Simulation summary

We ran DFT (PBEsol) on LiS2 in P2_1/c (remark: without LO-TO splitting) and found that its maximum zone-center phonon frequency (no LO-TO splitting) is 585 1/cm.
When ordered Ge0.5Si0.5S2 in I-4 is calculated with DFT (r2SCAN), the theoretical lowest direct band-gap energy E_dir is 3.021 eV.
We ran hybrid DFT (HSE06) on AlBN2 in P3m1 (at 4 GPa) and found that its theoretical lowest direct band-gap energy E_dir is 6.716 eV.
We ran TASK on MnTlSn in I4mm and found that its theoretical energy gap is 0.00 eV.